When IrAg7 [Fm-3m] (-1.5% biaxial strain in the (001) plane) is calculated with DFT (r2SCAN), the DOS within ~0.2 eV of EF is 0.355 states/eV per atom, the strain energy Es is 2.683 meV per atom and the average in-plane normal stress (+ tensile, − compressive) is -1.741 GPa.
We ran DFT (PBEsol) on NiZnAs [F4̄3m, No. 216] and found that its DOS within ~0.2 eV of EF is 0.400 states/eV per atom, its Fermi-surface average of vF is 7.185 10⁵ m/s, its Voigt–Reuss–Hill shear modulus is 31.87 GPa, its Hill-averaged Young's modulus is 88.25 GPa, its elastic modulus C11 is 163.8 GPa and its elastic modulus C12 is 108.9 GPa.
When Nb₂Ta₄Mo₃ [P3̄m1, No. 164] (cell parameters taken from Nb₂W₄Mo₃) is calculated with DFT (r2SCAN), the DOS within ~0.2 eV of EF is 0.832 states/eV per atom.
We ran optB88-vdW on SrAgPt₂Sn [I4̄m2, No. 119] (cell parameters taken from SrMgPt₂Sn) and found that its DOS within ~0.2 eV of EF is 0.494 states/eV per atom.
When SrCaGa [P4/nmm, No. 129] is calculated with HSEsol, the DOS within ~0.2 eV of EF is 0.698 states/eV per atom.
We ran PBEsol+SOC on FeGeN₂ [P6₃/mmc, No. 194] and found that its DOS within ~0.2 eV of EF is 0.448 states/eV per atom, its largest atomic spin magnetic moment is 1.515 μ_B and its maximum absolute site-resolved orbital moment m_orb is 0.007 μ_B.
We ran DFT (LDA) on Rh₃Mg₂In [P4/mmm, No. 123] and found that its DOS within ~0.2 eV of EF is 0.457 states/eV per atom.
When MoNi₂ [P6/mmm, No. 191] is calculated with hybrid DFT (HSE06), the DOS within ~0.2 eV of EF is 0.577 states/eV per atom, the Fermi-surface average of vF is 6.006 10⁵ m/s, the Voigt–Reuss–Hill shear modulus is 98.46 GPa, the Hill-averaged Young's modulus is 262.6 GPa, the elastic modulus C11 is 428.4 GPa and the elastic modulus C12 is 218.5 GPa.